Computed values

At the PBEsol level, RbBa₂Nb₃O₁₀ (#1) shows a total magnetic moment per atom of 0.00 μ_B/atom.

At the r2SCAN level, Y₂Hf₂O₇ (#40) shows a total magnetic moment per atom of 0.00 μ_B/atom.

According to r2SCAN, ordered Na₂.₅Li₀.₅Sb (#187) has a total magnetic moment per atom of 0.00 μ_B/atom.

At the PBE level, BaB5C (P4mm) shows a total magnetic moment per atom of 0.00 μ_B/atom.

At the r2SCAN level, PbI₂ (#194) shows a total magnetic moment per atom of 0.00 μ_B/atom.

According to r²SCAN+U, ZnFeBTe₄O₁₂ (#24) has a total magnetic moment per atom of 0.00 μ_B/atom.

At the r2SCAN level, Sr₂CdP₂ (#36) shows a total magnetic moment per atom of 0.00 μ_B/atom.

According to r2SCAN, Fe₃NiAs₂ (#122) has a total magnetic moment per atom of 1.33 μ_B/atom.

According to r2SCAN, LiBeN (P4/nmm) has a total magnetic moment per atom of 0.00 μ_B/atom.

At the r²SCAN+U level, FeWO₄ (#2) shows a total magnetic moment per atom of 0.67 μ_B/atom.

According to r2SCAN, Na₂CuMgF₆ (#14) (remark: the magnetic order is undecided) has a total magnetic moment per atom of 0.10 μ_B/atom.

At the r²SCAN+rVV10 level, C₂₀Sb₃O₂F₅ (#2) shows a total magnetic moment per atom of 0.00 μ_B/atom.

At the r2SCAN level, LiGdPb₆ (#194) (remark: the magnetic order is undecided) shows a total magnetic moment per atom of 0.90 μ_B/atom.

According to r2SCAN, Cs₂AuInF₆ (#225) has a total magnetic moment per atom of 0.00 μ_B/atom.

According to BEEF-vdW, KAg₂F₇ (#5) has a total magnetic moment per atom of 0.00 μ_B/atom.

At the PBE level, LiIrSn₂ (#225) shows a total magnetic moment per atom of 0.00 μ_B/atom.